First-principles data

compound & symmetry & case & functional & result \\
\hline
MgB$_{2}$F$_{8}$ & C2/m, No. 12 & - & rVV10 & bulk modulus K 22 GPa \\
TaTiSb & I4/mmm, No. 139 & neutral Ta on the Ti site (TaTi), 30-atom supercell & r2SCAN+SOC & electronic DOS in a window of about ±0.4 eV centered on the Fermi energy 0.577 states/eV per atom \\
Ir$_{5}$Sc$_{6}$Mg & Immm, No. 71 & - & SevenNet-0 (machine-learned potential) & atomic volume 17.6 Å3/atom \\
La4N2O3 & C2/m & neutral La vacancy (6-fold site), 45-atom cell & vdW-DF & total spin moment m$_{s}$ of the cell 3 Bohr magnetons; largest atomic spin magnetic moment 0.948 Bohr magnetons \\
CoC$_{4}$N$_{2}$H$_{4}$Cl$_{2}$ & Cmmm, No. 65 & 2D sheet, number of layers: 2 & HISS & ionisation energy 6.99 eV \\
ZnPd$_{2}$Y$_{3}$ & P$\bar{3}$m1, No. 164 & - & HISS & calculated bandgap 0.00 eV \\
ZnHf$_{2}$C & - & (10$\bar{1}$0) surface slab, approximately 8 Å thick, indexed in the ordered unit cell, with Pb on the outermost Zn sites & DFT-PBEsol & mean nearest-neighbor separation 2.365 Å; thickness between the outermost atoms 7.423 Å; distance from a substituted site to the nearest host atom in the film 2.984 Å \\
Ag$_{4}$SiSe$_{4}$ & Cm, No. 8 & Co substituting for Ag (CoAg) (site 2 of 3), 1 in every 16 substituted & DFT-r2SCAN & total spin moment m$_{s}$ of the cell 2.001 Bohr magnetons; largest atomic spin magnetic moment 1.997 Bohr magnetons \\